Crystal, Theory, Remark, Breaking Zr-C bond distance at the TS [Å], Magnitude of the TS imaginary frequency with the slab atoms held fixed [1/cm], Transition-state net Bader charge of the adsorbate [e], ΔZPE‡ (forward) [eV]
reaction Zr(cyclo[CCHCHCHCH])Cl3* → ZrCl3* + cyclo[CCHCHCHCH]* on Si-terminated ZrSi2(021) (axes c < a < b), rev-vdW-DF2, "close to its periodic image, so may depend on the cell's size; DFT didn't follow the whole path", 3.29, 26, -0.98, 0.00